Simulation summary

r²SCAN gives YScSe<sub>3</sub> (Cmcm) a cell volume per atom of 23.7 Å³ per atom. r²SCAN shifted to the HSE06 gap gives MnGeOTe (P21/m) a refractive index at 11° from [001] at a wavelength of 589 nm of 3.42, a refractive index for 589 nm light polarised at an angle of 12° to the a-axis of 3.91 and an index of refraction along b at a wavelength of 589 nm of 4.55. r²SCAN+rVV10 predicts that Y<sub>2</sub>AgSe (R-3m) has an unscreened Drude plasma energy of 3.32 eV, a minimum unscreened plasma energy over polarizations of 3.06 eV, an energy of the lowest-lying plasmon of 12.59 eV, a solar absorptivity of the opaque material of 50 %, a visible light transmittance of a 10 nm film of 49 % and an energy width ΔE of the hyperbolic window of 0.00 eV. r²SCAN predicts that Y4CSe3 (Cmmm) has an Y–C nearest-neighbor distance of 2.51 Å and an Y–Se nearest-neighbor distance of 2.82 Å. r²SCAN gives Sc<sub>2</sub>Ru<sub>12</sub>Si<sub>7</sub> (P-6) a volume-normalised absorption cross-section of a small spherical particle in water over 400–700 nm of 13 μm²/μm³ and a volume-normalised absorption cross-section of a small spherical particle in water over 700–1350 nm of 4.8 μm²/μm³. r²SCAN gives BaRh2Sn (P63/mmc) an EFG V<sub>zz</sub> (Ba) of -17.5 ×10²¹ V/m², a (V<sub>xx</sub> − V<sub>yy</sub>)/V<sub>zz</sub> at the Ba site of 0.00, a magnitude of C<sub>Q</sub>(Ba) of 99.9 MHz, a Ba NQR frequency ν<sub>NQR</sub> (highest line) of 49.9 MHz, an EFG V<sub>zz</sub> (Rh) of 5.32 ×10²¹ V/m² and a (V<sub>xx</sub> − V<sub>yy</sub>)/V<sub>zz</sub> at the Rh site of 0.00. GW (G0W0@r²SCAN) gives MgFe<sub>2</sub>O<sub>4</sub> (Cmcm) a calculated E<sub>g</sub> of 2.05 eV. HSE06 predicts that Sr<sub>2</sub>InBiP (P2<sub>1</sub>/m) has a calculated E<sub>g</sub> of 0.00 eV. r²SCAN predicts that LaScS3 (Pnma) has a G-modulus of 41.2 GPa, a Young's modulus of 105 GPa, a Poisson ratio of 0.28, a density of 4.29 g/cm3, a bulk modulus −V(∂P/∂V) of 75.8 GPa and an A^U of 0.67. r²SCAN+rVV10 predicts that Sn<sub>4</sub>AsTe<sub>2</sub>Se (P2/m) has a Sn–As nearest-neighbor distance of 2.92 Å, a Sn–Se nearest-neighbor distance of 2.97 Å and a Sn–Te nearest-neighbor distance of 3.10 Å. r²SCAN gives LaZrRh (P4/nmm) a reflection dip wavelength λ<sub>dip</sub> of 560 nm and a dip reflectivity R<sub>dip</sub> of 47 %. r²SCAN+U+rVV10 predicts that K2VBr4Cl2 (C2/m) has a 3p orbital population per Cl atom (occupied states) of 5.4 and a DOS-weighted average of E − E<sub>VBM</sub> over occupied Cl 3p states of -2.52 eV.